First-principles data

Calculations on In on Si's site near the interface of amorphous SiO$_2$ on amorphous InGaZnO$_4$ (model 2) (within a-SiO$_2$, 3.0 Å beyond interface 1, first shell of 4 O) with HSE06 (remark: one site in one model; a metastable level; this method missed its lab check) yield a transition level above valence band of amorphous InGaZnO4 (0/-1) of 0.86 eV, a transition level below conduction band of amorphous InGaZnO4 (0/-1) of 1.76 eV, a transition level above valence band of amorphous SiO2 (0/-1) of 2.17 eV and a transition level below conduction band of amorphous SiO2 (0/-1) of 5.30 eV. With TASK, we obtain for nitrogen substituting for oxygen near the interface of amorphous Al$_2$O$_3$ on amorphous InGaZnO$_4$ (2.7 Å from interface 2 on the amorphous InGaZnO$_4$ side) (remark: one site in one model; the defect moves or rebonds away from this site; includes a wider rearrangement of the stack; an unsure charge correction; the same calculation in HSE06 missed its lab check) a transition level above valence band of amorphous InGaZnO4 (+4/-1) of 1.06 eV. With HISS, we obtain for indium substituting for hafnium near the interface of amorphous HfO$_2$ on amorphous InGaZnO$_4$ (within a-HfO$_2$, 0.4 Å beyond interface 1, first shell of 6 O) (remark: one site in one model; a metastable level in HSE06; not converged with the cell's size; the same calculation in HSE06 missed its lab check) a transition level above valence band of amorphous InGaZnO4 (0/-1) of 1.47 eV.